Formula; Space group; System; Functional; Remark; Formation enthalpy [eV]
Hg2Sb2O7; Fd-3m; neutral Sb monovacancy (VSb), 44-atom supercell, elemental reference states; PBEsol; doubtful: a missing or small moment may come from starting with too little spin, or none; 11.9
CuRhSiS4; Imma; neutral Si interstitial, 56-atom cell, from the pure elements; r2SCAN; -; 3.1
Mg3RhAl3Si2; P31m; neutral Si vacancy, 54-atom cell, from the pure elements; PBEsol; doubtful; 0.9
YPd9In2; P4/mmm; neutral N interstitial, 24-atom cell, from the pure elements; vdW-DF2; doubtful: it includes the strain energy of another functional's geometry; 2.8